First-principles data

Task: estimate the MS-B86bl result for an IrPt$_{3}$Sb$_{8}$(0001) slab (No. 148) (3.7-Å-thick slab) (remark: doubtful: it includes the strain energy of another functional's geometry).
Answer: surface energy per unit area 0.6 J m-2

Task: estimate the HISS result for an AuIn$_{3}$Ti$_{4}$(110) slab (No. 123) (6.2-Å-thick slab) (remark: doubtful: it includes the strain energy of another functional's geometry).
Answer: surface energy per unit area 1.5 J m-2

Q: What does hybrid DFT (HSE06) give for a NTiV$_{2}$(100) slab (No. 129) (9.0-Å-thick slab) (remark: doubtful: it includes the strain energy of another functional's geometry)?
A: The surface energy per unit area is 2.9 J m-2.

Task: estimate the DFT (r2SCAN) result for an AlLa$_{2}$Pt(11$\bar{2}$0) slab (No. 160) (9.1-Å-thick slab).
Answer: surface energy per unit area 1.1 J m-2

Task: estimate the hybrid DFT (HSE06) result for an In$_{5}$Sn(10$\bar{1}$0) slab (No. 155) (9.9-Å-thick slab) (remark: doubtful: it includes the strain energy of another functional's geometry).
Answer: surface energy per unit area 0.3 J m-2

Task: estimate the mBEEF result for a SeTeTlY(11$\bar{2}$0) slab (No. 187) (10.5-Å-thick slab) (remark: doubtful: it includes the strain energy of another functional's geometry).
Answer: surface energy per unit area 0.4 J m-2

Q: What does HISS give for a Fe$_{8}$Zn(110) slab (No. 139) (11.9-Å-thick slab) (remark: doubtful: it includes the strain energy of another functional's geometry)?
A: The surface energy per unit area is 1.9 J m-2.

Q: What does DFT (LDA) give for a Pt$_{2}$ScSi(110) slab (No. 63) (6.9-Å-thick slab) (remark: doubtful: it includes the strain energy of another functional's geometry)?
A: The surface energy per unit area is 2.3 J m-2.